Calculated properties

Nb3Sc11O24 (#1) was studied in DFT-r2SCAN, where its 44 component of the elastic stiffness tensor in Voigt notation equals 59.8 GPa, its 55 component of the elastic stiffness tensor in Voigt notation equals 75.7 GPa, its 66 component of the elastic stiffness tensor in Voigt notation equals 76.8 GPa, its 14 component of the elastic stiffness tensor in Voigt notation equals 1.8 GPa, its 15 component of the elastic stiffness tensor in Voigt notation equals -12.5 GPa and its 16 component of the elastic stiffness tensor in Voigt notation equals 8.0 GPa.

Within r²SCAN+rVV10, NH4ZnBr3 (#1) is found to have a N 2p orbital occupancy per atom of 4.2, a VBM-referenced center of mass of the occupied N 2p partial DOS of -8.06 eV, a H 1s orbital occupancy per atom of 0.5, a VBM-referenced center of mass of the occupied H 1s partial DOS of -8.05 eV, a Zn 3d orbital occupancy per atom of 10 and a VBM-referenced center of mass of the occupied Zn 3d partial DOS of -5.52 eV.

Within DFT-r2SCAN, SrCu2Al5 (Immm) is found to have an average imaginary part of the interband relative permittivity (800–2500 nm) of 21.

Na2CrTi3P6O24 (#1) was studied in r²SCAN+U, where its spontaneous magnetization equals 0.052 T.

CaSr2Cs3Cl9 (#164) was studied in r²SCAN+rVV10, where its hole eff. mass (ab plane) equals 2.8 m_e and its hole effective mass along c equals 2.8 m_e.

Within r²SCAN+rVV10, OsCs2I2Cl4 (#139) is found to have an electron effective mass in the ab plane of 6.8 m_e and a me*[001] of 5.1 m_e.

AuAgCuPd (#99) was studied in DFT-r2SCAN, where its Re εr at 633 nm wavelength equals -11 and its imaginary part of the relative permittivity at 633 nm equals 14.

Within r²SCAN+rVV10, C16H15ClN2O6 (#2) is found to have an electron effective mass at 21° from [1−10] of 2.8 m_e and an effective electron mass at 20° to the a direction of 6.4 m_e.

RbZnScBr6 (P312) was studied in r²SCAN+rVV10, where its valence-band separation Ev1 − Ev2 equals 0.00 eV.

Within DFT-r2SCAN, YbPtC2O6 (#2) is found to have a distance between the nearest carbon and oxygen atoms of 1.27 angstrom, a distance between the nearest platinum and oxygen atoms of 2.04 angstrom and a distance between the nearest ytterbium and oxygen atoms of 2.37 angstrom.

barium ditelluride (#15) was studied in r²SCAN+rVV10, where its 46 component of the elastic stiffness tensor in Voigt notation equals 2.4 GPa.

Within DFT-r2SCAN, In2IrLa (#63) is found to have a DOS(EF) of 0.46 per eV per atom.